r2SCAN run on BaPb3 (space group R-3m) finished: lattice constant a = 7.423 Å, c-axis length = 25.81 Å, density = 9.211 g/cm3, mean nearest-neighbour distance = 3.383 Å, smallest interatomic separation = 3.186 Å; vs observed: a = 7.287, c = 25.77 Å (hR9), density = 9.62 g/cm³ (Mg3In type, single crystal, X-ray density, single-crystal X-ray diffraction)
PBEsol run on CsCl-type TiBe, neutral vacant titanium site, Be-rich limit, 64-atom supercell (remark: doubtful) finished: formation energy E_f = 2.33 eV
r2SCAN+D3(BJ) run on InGeTe₃ (space group P-31m) finished: stiffness matrix element C44 = 7.95 GPa, Poisson's ratio from the Hill-averaged bulk and shear moduli = 0.256
mBEEF run on Pt₂SnSe₆ (space group P-31m), 2D form, layer number N = 1 finished: electron affinity = 4.32 eV
r2SCAN run on Ni₄PdTi (space group F-43m), neutral palladium antisite on the titanium site, 24-atom host supercell, chemical potentials taken from the elemental phases finished: formation energy E_f = 2.49 eV
r2SCAN run on Pd₂LaSrAs₂ (space group Imm2) finished: density = 7.102 g/cm3, mean nearest-neighbour distance = 2.750 Å, lattice constant a = 4.335 Å, b-axis lattice constant = 16.86 Å, c-axis length = 7.542 Å, mean interatomic distance between lanthanum and its 12 nearest neighbouring atoms = 3.269 Å
LDA run on InCs₂F₅ (space group P4/mmm), rubidium on the cesium site, 1/8 substitution finished: energy of substitution = 0.24 eV
HSE06 run on Mn₃Ti₂Si (space group P6₃/mmc), neutral vacant manganese site, 36 atoms/cell finished: average DOS within approximately ±0.4 eV of the Fermi level = 0.564 states/eV per atom
HSE06 run on Cu₂Ac₂O₂SeS (space group Imma) finished: calculated band gap = 2.60 eV
r2SCAN run on InAu₄ (space group C2/m) finished: lattice constant a = 9.362 Å, b-axis lattice constant = 4.151 Å, c-axis length = 6.620 Å
PET-OMat-S (machine-learned potential) run on GaFe₂CrC (space group P4/mmm), neutral vacant carbon site, 30-atom host supercell, chemical potentials taken from the elemental phases finished: formation energy E_f = 0.58 eV
AM05 run on HfCs₂BrI₅ (space group I4mm), neutral iodine antisite on the hafnium site, 36-atom host supercell, chemical potentials taken from the elemental phases (remark: doubtful: it includes the strain energy of another functional's geometry) finished: formation energy E_f = 6.33 eV
HSE06 run on MnCr2TeO8 (space group Cmmm), neutral Mn-on-Cr antisite, 24-atom cell, from the pure elements (remark: not the ground state; doubtful: it includes the strain energy of another functional's geometry) finished: formation energy E_f = 1.36 eV
r2SCAN run on CaAu2GaAl, (100) film, about 8 Å thick, with Mg for the outermost Al finished: work function = 3.62 eV
PET-OMat-S (machine-learned potential) run on VCu₃S₄ (space group I-42m), neutral vacant vanadium site, 32-atom host supercell, chemical potentials taken from the elemental phases finished: formation energy E_f = 4.74 eV
r2SCAN run on Ba₄O₃ (space group R-3m) finished: average DOS within approximately ±0.4 eV of the Fermi level = 0.388 states/eV per atom
HSEsol run on Cu₂AgCl₄ (space group P-42m) finished: largest local spin magnetic moment μ_spin = 0.355 μ_B
HSE06 run on Ca2Mg9La (space group C2/m), Cu substituting for Mg (site 3 of 3), 1 in 27 finished: energy of substitution = 0.17 eV
SOGGA run on perovskite GaLuO₃(1 0 0) surface (space group Pnma), film thickness 5.5 Å (remark: doubtful: it includes the strain energy of another functional's geometry) finished: surface formation energy = 1.40 J m-2
PET-OMat-S (machine-learned potential) run on CrV₅C₄ (space group Cm) finished: bulk modulus B = 264 GPa
LDA run on Ti₃Zr₂Ge₄(0 1 0) surface (space group P2₁/c), film thickness 10.3 Å finished: work function = 3.50 eV
optB88-vdW run on NbHf₄C₂N₃ (space group C2/m) finished: average DOS within approximately ±0.4 eV of the Fermi level = 0.287 states/eV per atom
PBEsol run on CrHf₂B₆ (space group P-31m), titanium on the hafnium site, 1/6 substitution finished: average DOS within approximately ±0.4 eV of the Fermi level = 0.277 states/eV per atom, spin polarization near the Fermi level = 35.38 %, net spin magnetization integrated over the cell = 5.494 μ_B, largest local spin magnetic moment μ_spin = 1.719 μ_B
vdW-DF-C09 run on Cd₃ZnGe₄N₈ (space group P1) finished: me* = 0.14 m0
PBEsol run on Sc₂PAs(11-20) surface (space group R-3m), film thickness 7.5 Å finished: surface formation energy = 1.58 J m-2
HSE12s run on 4H-Ag, substitutional zinc impurity (site 2 of 2), 1/36 substitution finished: average DOS within approximately ±0.4 eV of the Fermi level = 0.212 states/eV per atom
PBEsol+DMFT run on PtCoO₄ (space group I4₁md), aluminum on the cobalt site, 1/4 substitution finished: largest paramagnetic-state d-shell local moment at long times = 0.112 μ_B, largest instantaneous d-shell magnetic moment = 1.210 μ_B
MACE-MPA-0 (machine-learned potential) run on Cd6SeTe5 (space group P1), neutral Te vacancy (site 4 of 5), 24-atom cell, from the pure elements finished: formation energy E_f = 2.40 eV
BEEF-vdW run on In₄Ni₄Co₄Zr₃Hf (space group P-43m) (remark: doubtful) finished: enthalpy of formation = -0.31 eV atom⁻¹
MACE-MPA-0 (machine-learned potential) run on InCuMg₄ (space group C2/c) finished: mean atomic volume = 21.3 Å³ per atom
PET-MAD-S 1.6 (machine-learned potential) run on CuTa₂S₄ (space group P3m1), nitrogen on the sulfur site (site 4 of 4), 1/16 substitution (remark: doubtful: it includes the strain energy of another functional's geometry) finished: energy of substitution = 1.35 eV
MS-B86bl run on Np(1 0 0) surface (space group P4/nmm), film thickness 11.4 Å (remark: doubtful: it includes the strain energy of another functional's geometry) finished: surface formation energy = 2.15 J m-2